Simulation summary

Compound  Functional  Remark  Result
surface reaction CH3C(CH2)CH2(ads) + O(ads) → CH3C(CH)CH2(ads) + OH(ads) on Mo(321)  harmonic transition-state theory on optB88-vdW//rev-vdW-DF2  the same calculation in rev-vdW-DF2 missed its lab check on barriers  common logarithm of the rate constant of the forward reaction in s⁻¹ per site, at 200 °C and unit coverages -1.5; common logarithm of the rate constant of the forward reaction in s⁻¹ per site, at 300 °C and unit coverages 0.9; common logarithm of the rate constant of the forward reaction in s⁻¹ per site, at 400 °C and unit coverages 2.5; log10 k_b (s⁻¹ per site, unit coverages) at 300 °C 5.4
the reaction NHN* → NH* + N* on Ru(0001)  harmonic transition-state theory on optB88-vdW//rev-vdW-DF2  the same calculation in rev-vdW-DF2 missed its lab check on barriers  log10 of the forward rate constant in s⁻¹ at 200 °C 6.8; log10 of the forward rate constant in s⁻¹ at 300 °C 7.9; log10 of the forward rate constant in s⁻¹ at 400 °C 8.7; log10 k_b (s⁻¹ per site, unit coverages) at 300 °C -11.8